formula; space group; system; functional; remark; result; expt.
WMoSe3Te; C2/m, No. 12; 2D sheet, 2 layers thick; HSE06; -; theoretical smallest valence-to-conduction band gap at the same k-point 1.690 eV; -
α-Ta; -; (001) facet, 8.2 Å thick; rVV10; doubtful: it includes the strain energy of another functional's geometry; E_surf 2.8 J m⁻²; Ta (Im-3m): mean surface energy 2.5 J/m² (at the melting point)
GeSi5; Cmc2_1, No. 36; -; GFN1-xTB (tight binding); -; "theoretical widest gap in the density of states around EF 0.367 eV; theoretical E_gap (HOMO-LUMO) 0.367 eV"; -
L12 Pt3Al; -; (111) facet, 4.5 Å thick; PBEsol; -; work function Φ 5.3 eV; -
rutile SnO2; P4_2/mnm, No. 136; (100) facet, 7.1 Å thick; LDA; -; ionization potential (IP) 8.3 eV; SnO2 (P42/mnm): ionisation energy 7.9 eV (valence band maximum relative to vacuum)
BP; P3m1, No. 156; O atom occupying a P lattice site (O_P) (site 1 of 2), on 1 of 18 sublattice sites; LDA; doubtful: it includes the strain energy of another functional's geometry; ΔE_sub -0.5 eV; -
Zn6SeS2Te3; P31m; -; Stillinger-Weber (force field); -; average volume per atom 25 A^3/atom; -
zinc-blende InSb; F-43m; (110) surface, 13.9 Å film; HSE06; -; ionization potential (IP) 4.9 eV; ionisation energy 4.77 eV (single crystal, (110) face, photoelectric threshold)
AgAl; P-6m2, No. 187; -; PBEsol; -; "D(E) averaged from about 0.2 eV below to about 0.2 eV above EF 0.240 states/eV per atom; average vF 9.953 10⁵ m/s"; -
Co2NiSi6; C2/m, No. 12; neutral interstitial O atom (O_i), 36 atoms per supercell, pure elements as reference; PBE; -; formation energy E_f -0.7 eV; -
LaAu; Cmcm, No. 63; (010) facet, 5.7 Å thick; PBEsol; -; D(E) averaged from about 0.2 eV below to about 0.2 eV above EF 1.139 states/eV per atom; -
NbS2Cl2; C2/m, No. 12; neutral Cl monovacancy (V_Cl), 30 atoms/cell; HSE06@PBE; doubtful; theoretical widest gap in the density of states around EF 1.200 eV; undoped NbS2Cl2 (C2/m): band gap 1.89 eV (single crystal, 298 K, indirect, optical absorption)
BaCd2CSe; P3m1, No. 156; neutral antisite Se on the Cd sublattice (Se_Cd) (7-fold site), 30-atom supercell, -1% in-plane biaxial strain, (0001)-oriented in the ordered crystal's frame, pure-element reservoirs; PBE; -; formation energy E_f 0.3 eV; -
Pt2STeSe2; P3m1, No. 156; -; r2SCAN+rVV10; doubtful: it includes the strain energy of another functional's geometry; E_form -0.4 eV/atom; -
B2 FeRh; -; -; optB88-vdW; -; magnetic moment 2.1 μB per atom; "saturation moment per atom 1.85 μB (CsCl-type, polycrystal, 52.0 at.% Rh; high-temperature ferromagnetic phase, extrapolated to 0 K, magnetization)"
SnGeSb2Se2Te3; Cm; -; PBEsol; doubtful: the cell and its end members may not have kept one structure; energy relative to the composition-weighted average of Ge2Sb2Se2Te3 and Sn2Sb2Se2Te3 in their Cm forms -7.528 meV per atom; -
Pd5Ni; P-3m1, No. 164; Li atom occupying a Pd lattice site (Li_Pd) (site 1 of 3), on 1 of 20 sublattice sites; PBE; doubtful; total spin magnetic moment of the cell 8.958 μB; -
MgZnSi2O6; C2/c, No. 15; -; PBE+D3(BJ); -; average electron effective mass 0.45 m₀; -
rutile VO2; P4_2/mnm, No. 136; (100) facet, 4.6 Å thick; PBE; -; "D(E) averaged from about 0.2 eV below to about 0.2 eV above EF 0.410 states/eV per atom; spin polarization near EF 99.51 %; max. atomic spin moment ms 1.039 μB"; -
VSi3C4; P3m1, No. 156; -; PBE; -; magnetic moment 0.1 μB per atom; -
NbWSe4; P-6m2, No. 187; neutral antisite W on the Se sublattice (W_Se) (next to 3 Nb), 24 atoms per supercell, pure elements as reference; LDA; doubtful: it includes the strain energy of another functional's geometry; formation energy E_f 4.8 eV; -
BiSb; R3m, No. 160; (11-20) facet, 4.5 Å thick; PBE; -; E_surf 0.2 J m⁻²; -
CdHgTe2; R3m; (11-20) surface, 9.2 Å film; rVV10; -; ionization potential (IP) 5.1 eV; -
Pb2SSe; P4/mmm, No. 123; -; revPBE; -; average volume per atom 29 A^3/atom; -